Calculated properties

amorphous InGaZnO₄ (a-InGaZnO₄), H atom (neighbours Zn at 1.62 Å (which has 3 O), Ga at 1.83 Å (5 O); nearest O at 2.48 and 2.58 Å) at interstitial H (charge -1; as H on metal; nearest metals Zn at 1.6 Å, Ga at 1.8 Å, Ga at 2.7 Å, In at 3.1 Å and Ga at 3.3 Å); DFT-r2SCAN (remark: such values missed their lab check, which had only other elements; a learned potential made the glass; usually not the lowest form at this charge); ²H NMR quadrupolar coupling parameter C_Q: 0.066 MHz; quadrupolar asymmetry parameter ηQ: 0.26